{"compound": "rock-salt YSb", "space_group": "Fm-3m", "method": "Meep, on r2SCAN+rVV10", "polarization extinction ratio (PER) of the wire grid at 193 nm [dB]": 20.6, "wire grid polarizer transmission (193 nm) [%]": 28}
{"compound": "orthorhombic HfCaO₃", "method": "Meep, on r2SCAN with the gap of HSE06", "polarization extinction ratio (PER) of the wire grid at 193 nm [dB]": 3.3, "wire grid polarizer transmission (193 nm) [%]": 72}
{"compound": "YCrO3", "space_group": "Pnma", "system": "gap: HSE06, wavelength: 193, period: 100, width: 30, height: 150", "method": "an index that was given by hand", "remark": "with an index that was given by hand", "polarization extinction ratio (PER) of the wire grid at 193 nm [dB]": 19.2, "wire grid polarizer transmission (193 nm) [%]": 26, "n_film(193 nm)": 2.69, "optical constant k of the film at 193 nm": 0.56}
{"compound": "Ni₁₃Ti₃", "space_group": "P4/mmm", "system": "gap: HSE06, wavelength: 193, period: 100, width: 30, height: 150", "method": "Meep, on PBEsol", "polarization extinction ratio (PER) of the wire grid at 193 nm [dB]": 9.7, "wire grid polarizer transmission (193 nm) [%]": 26}